Calculated properties

## single Ir adatom at a type-A step edge (square microfacet) of Ti(0001)
RPBE results
remark: the same calculation in r2SCAN+rVV10 missed its lab check on barriers; the adatom is metastable, as it's lower once it enters or rearranges the surface
hopping barrier on the upper terrace: 0.302 eV
hopping barrier along the step's foot: 0.504 eV
barrier for descending the step by exchange, from its upper edge: 0.583 eV
Ehrlich-Schwoebel barrier by exchange (descent saddle less terrace saddle): 0.153 eV

## a single Mn adatom at a B step (with a triangular microfacet) of Al(111)
PBEsol results
remark: the same calculation in r2SCAN+rVV10 missed its lab check on barriers; the adatom is metastable, as it's lower once it enters or rearranges the surface; it may sink or react before it hops
hopping barrier on the upper terrace: 0.104 eV
hopping barrier along the step's foot: 0.401 eV

## isolated Ti adatom at the B-type step (triangular microfacet) on Ru(0001)
RPBE results
remark: the same calculation in r2SCAN+rVV10 missed its lab check on barriers
hopping barrier on the upper terrace: 0.354 eV
hopping barrier along the step's foot: 0.202 eV
barrier for descending the step by a hop, from its upper edge: 0.751 eV
Ehrlich-Schwoebel barrier by a hop (descent saddle less terrace saddle): 0.586 eV
barrier for descending the step by exchange, from its upper edge: 0.565 eV
Ehrlich-Schwoebel barrier by exchange (descent saddle less terrace saddle): 0.400 eV

## a single Mo adatom at a B step (with a triangular microfacet) of Co(0001)
RPBE results
remark: the same calculation in r2SCAN+rVV10 missed its lab check on barriers; the search for paths was incomplete; a saddle lies slightly off the traced path
hopping barrier on the upper terrace: 0.276 eV
hopping barrier along the step's foot: 0.301 eV
barrier for descending the step by a hop, from its upper edge: 0.757 eV
Ehrlich-Schwoebel barrier by a hop (descent saddle less terrace saddle): 0.620 eV
barrier for descending the step by exchange, from its upper edge: 0.124 eV
Ehrlich-Schwoebel barrier by exchange (descent saddle less terrace saddle): -0.013 eV

## single Zn adatom at a type-A step edge (square microfacet) of Pd(111)
RPBE results
remark: the same calculation in r2SCAN+rVV10 missed its lab check on barriers; the slab's magnetism may be an artefact
hopping barrier on the upper terrace: 0.107 eV
hopping barrier along the step's foot: 0.389 eV
barrier for descending the step by a hop, from its upper edge: 0.274 eV
Ehrlich-Schwoebel barrier by a hop (descent saddle less terrace saddle): 0.196 eV
barrier for descending the step by exchange, from its upper edge: 0.356 eV
Ehrlich-Schwoebel barrier by exchange (descent saddle less terrace saddle): 0.279 eV

## single Mn adatom at a type-A step edge (square microfacet) of Mg(0001)
PBEsol results
remark: the same calculation in r2SCAN+rVV10 missed its lab check on barriers; the adatom is metastable, as it's lower once it enters or rearranges the surface
hopping barrier on the upper terrace: 0.020 eV
hopping barrier along the step's foot: 0.365 eV
barrier for descending the step by a hop, from its upper edge: 0.255 eV
Ehrlich-Schwoebel barrier by a hop (descent saddle less terrace saddle): 0.260 eV
barrier for descending the step by exchange, from its upper edge: 0.005 eV
Ehrlich-Schwoebel barrier by exchange (descent saddle less terrace saddle): 0.009 eV

## a single Ta adatom at an A step (with a square microfacet) of Os(0001)
r2SCAN+rVV10 results
remark: this method missed its lab check on barriers
hopping barrier on the upper terrace: 0.605 eV
hopping barrier along the step's foot: 1.211 eV
barrier for descending the step by a hop, from its upper edge: 1.272 eV
Ehrlich-Schwoebel barrier by a hop (descent saddle less terrace saddle): 0.840 eV
barrier for descending the step by exchange, from its upper edge: 0.890 eV
Ehrlich-Schwoebel barrier by exchange (descent saddle less terrace saddle): 0.458 eV

## single Fe adatom at a close-packed step on the Au(100) surface
r2SCAN+rVV10 results
remark: this method missed its lab check on barriers
hopping barrier on the upper terrace: 0.923 eV
hopping barrier along the step's foot: 0.536 eV
barrier for descending the step by a hop, from its upper edge: 1.135 eV
Ehrlich-Schwoebel barrier by a hop (descent saddle less terrace saddle): 0.243 eV
barrier for descending the step by exchange, from its upper edge: 0.267 eV
Ehrlich-Schwoebel barrier by exchange (descent saddle less terrace saddle): -0.625 eV